First-principles data

r2SCAN+rVV10 run on one Y atom on free-standing monolayer 1H-MoS2 with O substituting both S atoms of one column, initial adsorption site, periodic layer of 81 atoms per supercell finished: highest occupied molecular orbital (HOMO) energy with respect to the vacuum on the atom's side of the sheet = -3.84 eV, absolute LUMO level on the vacuum scale, atom side = -3.67 eV
HSE06+rVV10 on r2SCAN+rVV10 geometries run on one Mn atom on free-standing monolayer h-BN with a Stone-Wales defect, where it lands from above, in a periodic sheet of 72 atoms (remark: the atom heals the defect) finished: highest occupied molecular orbital (HOMO) energy with respect to the vacuum on the atom's side of the sheet = -4.11 eV, absolute LUMO level on the vacuum scale, atom side = -2.14 eV
HSE06+rVV10 on r2SCAN+rVV10 geometries run on one Ir atom on free-standing monolayer 1H-WS2 with a vacancy of one W and all its six S neighbours, where it lands, in a periodic sheet of 74 atoms finished: highest occupied molecular orbital (HOMO) energy with respect to the vacuum on the atom's side of the sheet = -6.05 eV, absolute LUMO level on the vacuum scale, atom side = -5.41 eV
HSE06+rVV10 on r2SCAN+rVV10 geometries run on single Y atom on freestanding monolayer h-BN with a divacancy, initial adsorption site, periodic layer of 70 atoms per supercell finished: highest occupied molecular orbital (HOMO) energy with respect to the vacuum on the atom's side of the sheet = -3.32 eV, absolute LUMO level on the vacuum scale, atom side = -2.39 eV